According to binary-encounter-Bethe (BEB) theory on G0W0 levels//ωB97X-D3(BJ), gaseous CuCl(PF3) (name: chloro(trifluorophosphine)copper) (remark: not checked against measurements) has a total electron-impact ionization cross section Q_ion(12 eV) of 0.445 Å², a total electron-impact ionization cross section Q_ion(15 eV) of 1.50 Å², a total electron-impact ionization cross section Q_ion(20 eV) of 3.24 Å², a total electron-impact ionization cross section Q_ion(30 eV) of 6.67 Å², a total electron-impact ionization cross section Q_ion(50 eV) of 10.3 Å² and a total electron-impact ionization cross section Q_ion(70 eV) of 11.7 Å².

According to a mean-field microkinetic model on r2SCAN+rVV10//rev-vdW-DF2 (worse than guessing on published processes), thermal ALD Ru on Ru(0001) (precursor Ru(C6H6)(CHD), reactant HCHO) (doses: 10 Pa for 2 s then 100 Pa for 10 s, with 5 s purges, chd: 1,3-cyclohexadiene) (remark: this model missed its lab check; the model has no sink for the precursor's carbon, so any that stays limits growth; no growth of Ru, with solid C favoured; that may be false, as this functional puts deposition too far uphill; not yet steady; a gap in growth may be false, as a full layer can jam in the model) has a net Ru deposition per ALD cycle at 200 °C of 0.00 atoms/nm².

According to hybrid DFT (HSE06), C on O's site next to Ge on Al's site in alpha-Al2O3 (space group R-3c) (charge 0, spin 1/2, about C1 symmetry, nucleus: C with 1 Ge at 1.83 Å and 3 Al at 1.91 to 2.03 Å, part of the defect and with the most spin) has an isotropic ¹³C hyperfine coupling constant of 45.1 MHz, a ¹³C anisotropic hyperfine parameter b (A∥ = a + 2b) of 67.0 MHz, a N↑ − N↓ in the atom's Voronoi cell of 0.741 electrons, a net s-electron spin within the atom's projector augmented-wave sphere of 0.019 electrons and a p-orbital spin population in the atom's PAW sphere of 0.374 electrons.

According to RPBE//r2SCAN+rVV10, the removal of one surface atom as GaCl3(g) on initially clean GaAs(110) with 2.2 adsorbed HCl molecules per nm² (A = 1.35 nm² per surface cell) (remark: not checked against measurements; an upper bound) has a minimum removal energy over the sites sampled, any ligands coming from the surface of 1.76 eV.

According to hybrid DFT (HSE06), a Br-on-As substitution in CuAu-I Ga$_{0.5}$Al$_{0.5}$As (ordered alloy) (remark: a further charge may be stable) has a highest stable charge state of 2 e and a lowest stable defect charge state of 0.00 e.

At the PBEsol on r2SCAN geometries level, tantalum diffusing by the vacancy mechanism in RuTi (space group Pm-3m) (Ta substituting for Ru together with an Ru vacancy as the initial state, whose lowest-energy solute-vacancy complex places Ta on an Ti site) (remark: not checked against measurements; the host rearranges differently round the pair and the lone vacancy) shows an impurity–vacancy binding energy (positive if attractive) of -0.45 eV.

At the level of a mean-field microkinetic model on optB88-vdW//rev-vdW-DF2 (worse than guessing on published processes), thermal ALD NiSi grown on (010) NiSi terminated by both Ni and Si (b < a < c) with Ni(tmeda)Cl2 and SiH2I2 dosed in that order (doses: 10 Pa for 2 s then 100 Pa for 10 s, with 5 s purges, tmeda: tetramethylethylenediamine) (remark: this model missed its lab check; growth from the precursor alone may be false; the model has no sink for the precursor's carbon, so any that stays limits growth; no sign that the precursor is stable; some by-products' volatility is assumed; saturation is unsure, as dense layers rebuild the surface; a dose's limit may be the assumed depth at some temperatures; near this end, the deposit may be partly another silicide or the metal) shows a top of the ALD temperature window over a 50 to 400 °C sweep of 300 °C.

According to LDA on r2SCAN+rVV10 geometries, a free-standing (011) film of 8 cation layers cut from polar orthorhombic (Pca21) HfO2 (polar axis c, with 1 HCl taken up on each face per 37 Å² cell) (remark: not checked against measurements; includes the effect of the field from its faces' net charge; the bare film is only metastable; it may have no barrier to the lower form; only metastable) has a reaction energy per HCl taken up by the bare film (negative if exothermic) of -2.526 eV.

At the rev-vdW-DF2 on r2SCAN+rVV10 geometries level, the reaction La-O + H2 → La-H + H-O of one molecule with one La-O bond in amorphous La2O3 network (breaking one 2.39 Å bond picked so that both TS and product lie low in energy, where the target La has 6 bonds to O and the outgoing O has 3 to La, the breaking one meeting the others at 105° and 106°) (remark: the same calculation in r2SCAN+rVV10 missed its lab check on reaction energies; a learned potential made the glass; other bonds change too; the search is unsure in glasses with a metal; the attacked bond doesn't fully break) shows a net reaction energy E_rxn (reference: molecule in vacuum and empty glass matrix, negative values favorable) of -0.68 eV.

At the r2SCAN+rVV10 level, a wurtzite-type Al0.75Y0.25N(0001) capacitor with Ta-terminated TaC(111) electrodes at zero bias (8-cation-layer monodomain film, minority cations ordered in zigzag chains, sharp interfaces, NaCl-type TaC electrodes strained to the film lattice, layer index increasing in the direction of the polarization) (remark: not checked against measurements; the electrode is strained by up to 6.2%) shows a plane-resolved DOS at E = EF in cation plane no. 1 of 0.072 per eV per cation, a plane-resolved DOS at E = EF in cation plane no. 2 of 0.0053 per eV per cation, a plane-resolved DOS at E = EF in cation plane no. 3 of 0.00087 per eV per cation, a plane-resolved DOS at E = EF in cation plane no. 4 of 0.00010 per eV per cation, a plane-resolved DOS at E = EF in cation plane no. 5 of 0.00017 per eV per cation and a plane-resolved DOS at E = EF in cation plane no. 6 of 0.0013 per eV per cation.

At the PBEsol ΔSCF on r2SCAN+rVV10 geometries level, an O atom (in C5H2F5O2; bonded to C, and to Al of the surface; accepting an H bond from O) of reacted hexafluoroacetylacetone (enol) (split into C5H2F5O2 (on Al and N) and F (on Al)) on bare AlN(10-10) surface (θ = 1.08 nm⁻²) (remark: not checked against measurements; other products may be lower) shows a shift in O 1s binding energy from O bonded to C in gaseous Hhfac of -1.98 eV.

At the DD-PBE0 on HSE06 geometries level, the nitrogen-lanthanum pair (N_O–La_Zr) in monoclinic zirconia (space group P2_1/c) (charge +1, spin 1/2, on the O site with 3 Zr at a mean 2.09 Å, about C1 symmetry, nucleus: O with 1 N at 1.38 Å and 3 Zr at 2.29 to 2.33 Å, 1.38 Å from the atom with the most spin) shows a ¹⁷O Fermi contact term of -12.2 MHz, a ¹⁷O anisotropic hfi parameter (A∥ − a)/2 of -23.9 MHz, an eQV_zz/h at the ¹⁷O nucleus of -11.5 MHz and a N↑ − N↓ in the atom's Voronoi cell of 0.131 electrons.

At the DFT (r2SCAN) level, bulk AlN (P63mc) in which silicon occupies 2.78% of the aluminum positions (impurity density 1.3×10²¹ cm⁻³) (supercell with periodic neutral dopants, lattice constants from r2SCAN for the undoped host, m site, no spin-orbit) (remark: not checked against measurements) shows a calculated band gap of the pristine host of 4.882 eV.

At the r2SCAN+rVV10 level, the etch step (*N)2(*NH)SiCl + HCl(g) → (*N)(*NH)SiCl2 + *NH (HCl breaking the Si-N back bond (to *N)) on β-Si3N4(0001) with 6.0 NH2 and 6.0 NH per nm² (1.50 nm² cell) shows an energy of the highest occupied state of the initial slab, referenced to vacuum of -4.51 eV, a vacuum-referenced lowest unoccupied eigenvalue of the slab prior to the step of -0.60 eV and an outward dipole moment of the cell with the products adsorbed, relative to the unreacted surface of -0.32 e Å.

According to ωB97M-V/SMD//B3LYP-D4, the second intermediate in the aqueous oxidation of the Ge-Si bond of Ge(SiH3)(OH)F-SiH3 (a cluster model of SiGe) by H2O2 (3 further explicit waters, etchant at 1 mol/L, multistep oxidation; at this point: with the bond broken and nothing in its place) has an IAO atomic charge at the Ge centre of 0.49 e and a partial charge on the leaving silicon from intrinsic atomic orbital analysis of 1.01 e.

According to PBE0-D3(BJ) on r2SCAN+rVV10 geometries, the reaction Ta-N + H2 → Ta-H + H-N of one molecule with one Ta-N bond in amorphous Ta3N5 network (one reaction site selected for a low transition state, bond length 2.2 Å, 6 N on the attacked Ta, 4 Ta on the leaving N, angles to that bond at N of 96°, 98° and 160°) (remark: not checked against measurements; a learned potential made the glass; the search is unsure in glasses with a metal) has an energy of the pre-reaction complex relative to the gas-phase molecule and the bare glass of 0.26 eV.

According to G0W0@ωB97X-D3(BJ)//ωB97X-D3(BJ), gaseous Ru(C2H4)(CO)4 (name: tetracarbonyl(ethylene)ruthenium) (remark: not checked against measurements) has an electron binding energy of occupied level 13, numbered downward from the highest with degenerate levels taken together of 16.7 eV, an electron binding energy of occupied level 14, numbered downward from the highest with degenerate levels taken together of 16.8 eV, an electron binding energy of occupied level 15, numbered downward from the highest with degenerate levels taken together of 18.9 eV, an electron binding energy of occupied level 16, numbered downward from the highest with degenerate levels taken together of 19.3 eV, an electron binding energy of occupied level 17, numbered downward from the highest with degenerate levels taken together of 19.4 eV and an electron binding energy of occupied level 18, numbered downward from the highest with degenerate levels taken together of 19.6 eV.

At the rev-vdW-DF2 level, an ordered monolayer of the amine C18H39N (R-NH2 → RNH2*, R = octadecyl) on bare Ni(111) substrate (4.81 molecules per square nanometre, with 1 in the computational cell) (remark: this kind of calculation missed its lab check; such tilts were far too large) shows a chain tilt θt away from the perpendicular to the surface of 35 degrees.

According to HSE06 on r2SCAN geometries, an O atom (bonded to 2 In and 1 Ga; 3.26 Å from the defect) (the higher in coupling of 2 such) at two interstitial H from a split H2 (charge 0; as one H on metal and a hydroxyl; the metals nearest to either H are In at 1.9 Å, In at 2.4 Å, Ga at 2.4 Å, In at 2.5 Å and In at 2.9 Å) in amorphous In-Ga oxide (In:Ga = 3:1) (remark: such values missed their lab check; a learned potential made the glass) has an electric quadrupole coupling constant C_Q of the O-17 nucleus of 5.71 MHz.

According to ωB97M-V/SMD//B3LYP-D4, the aqueous cleavage of the B-O bond of B(OH)F-OSi(OH)3 (a cluster model of borosilicate glass) by HF2⁻ with NH4⁺ (3 further explicit waters, etchant at 1 mol/L, its parts already together, associative path) (remark: this method missed its lab check) has an E_elec(RC) rel. to isolated reactants of -59.3 kJ/mol, an electronic energy of the B–F bond-forming first transition state with respect to the separated reactants of -46.2 kJ/mol, an electronic energy of INT1 (adduct) relative to the isolated reactants of -86.3 kJ/mol, an electronic energy change from the isolated reactants to transition state 2 (hydrogen transfer) of -65.1 kJ/mol, an electronic energy change on forming the second intermediate (an adduct) from the isolated reactants of -68.1 kJ/mol and a product complex (PC) electronic energy relative to infinitely separated reactants of -114.7 kJ/mol.

At the RPBE//rev-vdW-DF2 level, the reaction Si3H8* → SiH3SiHSiH3* + H* on Si-terminated IrSi(011) (axes b < a < c) precovered with 2.5 CH2CHCH2 per nm² (lateral cell area: 1.57 nm²) (remark: the layer rearranges into a higher form than its reference, and a lower one may exist; an adsorbate has partly split) shows an ETS − E(separately adsorbed products) of 2.43 eV.

At the LAK on r2SCAN geometries level, an In atom (bonded to 6 O at 2.11 to 2.32 Å) in amorphous In-Ga-Zn-O (In:Ga:Zn = 1:1:2) (defect-free, melt-quenched sample 7) (remark: such values missed their lab check, which had only other elements; a learned potential made the glass) shows a quadrupole coupling constant C_Q of ¹¹⁵In of 195 MHz.

According to LC-ωPBE-D3(BJ)/SMD//B3LYP-D4, the aqueous cleavage of the Si-C bond of SiH-CH2 at a corner of the cage Si4(CH2)6, whose other corners bear H (a cluster model of SiC) by acid hydrolysis with H3O⁺ (microsolvated by 3 additional H2O, c(etchant) = 1 mol/L, dissociative path) (remark: this method missed its lab check; in ωB97M-V/SMD it lies below a neighboring minimum, so is no barrier from that side; probably too high, as the hydronium must stay beside the bond) has a Gibbs energy of the second transition state relative to the separated reactants (Si-C breaks, 25 °C) of 169.4 kJ/mol.

According to harmonic transition-state theory on RPBE//rev-vdW-DF2, the reaction Mo(C6H6)(CO)3* → Mo(C6H6)(CO)2* + CO* on Mo(110) precovered with 9.1 NH per nm² (1.75 nm² cell) (remark: the barrier may be too high, as the path starts above the reactants' lowest state; counts from the reactant's rearranged layer; the top may be too high, as its layer is in a higher form than the reactant's; may be too fast, as any rise to the separated fragments isn't counted) has a decadic logarithm of the reactive sticking coefficient at 300 °C in the absence of blocking by the layer of -13.3.

At the DFT-PBEsol level, Ti on the W site at the coincidence interface between tetragonal WSi2(110) and Ta-terminated TaN(0001) in the WC structure (interfacial solute density of one atom per 0.71 nm², 4:9 surface cells in coincidence at 0.2°, TaN side strained by 3.1% and 2.3%) (remark: the same calculation in r2SCAN missed its lab check; an idealized interface, with no sites tried inside the TaN; the conductor would break within itself first) shows a change in ideal work of separation per segregant atom, Rice-Wang thermodynamic model, segregant on the WSi2 fracture surface (negative if embrittling) of -0.44 eV.

At the DFT (r2SCAN) level, an H atom (neighbours In at 1.92 Å (which has 5 O), In at 2.01 Å (5 O); nearest O at 2.64 and 2.66 Å) at an O vacancy holding one H (charge +1; as H on metal; the missing O was bonded to 3 In and 1 Zn; nearest metals In at 2.1 Å, In at 2.2 Å, Zn at 2.6 Å, In at 2.7 Å and Zn at 2.9 Å) in amorphous In-Ga-Zn oxide (In:Ga:Zn = 3:1:1) (remark: such values missed their lab check, which had only other elements; a learned potential made the glass; the sign means little, as η is near 1) shows a C_Q(²H) of 0.029 MHz and an electric-field-gradient (EFG) asymmetry η of 0.91.

At the RPBE on r2SCAN geometries level, Os migration by the vacancy mechanism in TiC (space group Fm-3m) (on C's site, paired with a vacancy of C) (remark: not checked against measurements; an upper bound; activation energies built on it missed their lab check) shows a migration energy for three-dimensional diffusion of 1.68 eV and a maximum saddle-point energy of the dopant-moving jumps, with the lowest dopant–vacancy pair as zero of 0.81 eV.

At the r2SCAN on HSE06 geometries level, the tin-carbon pair (Sn_Ga–C_O) in beta-gallium oxide (space group C2/m) (charge 0, spin 1/2, on the Ga site with 6 O at a mean 2.00 Å and the O site with 3 Ga at a mean 1.87 Å, about Cs symmetry, nucleus: Sn with 1 C at 2.01 Å and 5 O at 2.05 to 2.18 Å, part of the defect, 2.01 Å from the atom with the most spin) (remark: this charge is never the stable one; the isotropic part lacks core polarization) shows an isotropic ¹¹⁹Sn hyperfine coupling constant A_iso of 777 MHz and an anisotropic part (A∥ − a)/2 of the ¹¹⁹Sn hyperfine interaction of -21.6 MHz.

According to DFT-PBEsol, the band of the bend of SH bonded to Hf (one mode per cell) at the reacting site after the step O-HfI3* + H2S → O-HfI2(SH)* + HI (earlier: HfI4 binds at O-H and loses I as HI) on alpha-cristobalite SiO2 (101) surface carrying 4.9 × 10¹⁴ single silanols/cm² (A_cell = 1.6 nm²) (remark: not checked against measurements; the product may have lower forms; rough, from few k-points) has an integrated IR absorption intensity per cell, summed over both in-plane polarisations of 23 km/mol.

At the RPBE//rev-vdW-DF2 level, *SiF3CH3 decomposition to *CH3 + *SiF3 over the Si-terminated (021) facet of ZrSi2 (lattice constants c < a < b) (remark: not checked against measurements) shows a reaction energy for separately adsorbed reactants and products of -0.46 eV.

At the DFT (LDA) level, HfO2 (polar orthorhombic, No. 29) doped with Sc and V on 3.12% and 3.12% of the cation sites respectively (fully relaxed, single Hf30ScVO64 SQS) (remark: not checked against measurements) shows an average ion-clamped dielectric constant ε∞ of 5.35.

At the HSE06 on r2SCAN+rVV10 geometries level, Cd-doped rocksalt ZnS with 50% of the cation sites substituted (fully relaxed, single Zn24Cd24S48 SQS) (remark: not checked against measurements) shows a valence-band-edge shift from the wurtzite phase, referenced to the anions of 0.14 eV and a shift of the conduction band minimum from its wurtzite-phase value, referenced to the anions of -0.51 eV.